DFT results

Formula & Space group & Method & V/N [Å3/atom] \\
\hline
trigonal HfZr₄Se₅Te₅ & P3m1 & r²SCAN+rVV10 & 28 \\
tetragonal CuSnSb₂ & I-42d & r²SCAN & 30 \\
Ag2CeN2 & P-3m1 & PBEsol & 15 \\
monoclinic CoNiGe₂ & P2₁/m & r²SCAN & 13 \\